- O vacancy near the interface between amorphous Al$_2$O$_3$ and monolayer MoS$_2$, Al$_2$O$_3$ on top, d = 3.7 Å from interface 1 into a-Al$_2$O$_3$, local coordination 3 × Al: HISS (remark: one site in one model; shallow levels aren't counted; includes a wider rearrangement of the stack; the defect moves or rebonds away from this site; a lower structure may be missing) stable charge across the gap of monolayer MoS2 2 e
- O dangling bond (back-bonded to two Hf atoms) with added H near the amorphous HfO$_2$/monolayer MoS$_2$ interface, a-HfO$_2$ side of interface 2, d = 1.2 Å: HSE06+D3(BJ) (remark: one site in one model; shallow levels aren't counted; a lower structure may be missing) stable charge across the gap of monolayer MoS2 0.00 e